DFT results

## monoclinic Cd2 S1 Se2 Zn1 (No. 6), neutral V_Cd center (site 2 of 4), 48-atom cell, μi = μi(pure element)
r2SCAN+D3(BJ)-ATM results
remark: doubtful: it includes the strain energy of another functional's geometry
defect formation energy: 3.54 eV

## trigonal Fe1 Mn1 Si1 (No. 156), neutral V_Si center (next to 5 Fe and 3 Mn), 36-atom cell, μi = μi(pure element)
PET-OMat-S (machine-learned potential) results
remark: not the ground state
defect formation energy: 3.15 eV

## PdSnS (Pca21), neutral Sn-on-Pd antisite, 24-atom cell, from the pure elements
r2SCAN+rVV10+SOC results
defect formation energy: 1.99 eV

## tetragonal F1 H2 K2 Rb1 (No. 139), neutral V_F center, 30-atom cell, μi = μi(pure element)
HSE06 results
remark: doubtful: it includes the strain energy of another functional's geometry
defect formation energy: 6.28 eV

## trigonal Al6 Cu2 Mo1 (No. 164), neutral Mo_Al center (4-fold site), 36-atom cell, μi = μi(pure element)
r²SCAN results
remark: doubtful: the cell's symmetry or starting geometry may have kept it from a lower structure
defect formation energy: 2.22 eV

## orthorhombic ordered In0.75Ga0.25As (No. 25), neutral Ga_i center, 32-atom cell, μi = μi(pure element)
vdW-DF-cx results
remark: doubtful: it includes the strain energy of another functional's geometry
defect formation energy: 2.28 eV

## trigonal Ga3 Hf3 Ta2 (No. 162), neutral V_Ga center, 48-atom cell, μi = μi(pure element)
PBEsol results
defect formation energy: 3.67 eV

## orthorhombic La1 Zn4 (No. 63), neutral V_La center, 30-atom supercell, Zn-rich conditions
r2SCAN+SOC results
remark: doubtful: it includes the strain energy of another functional's geometry
defect formation energy: 2.08 eV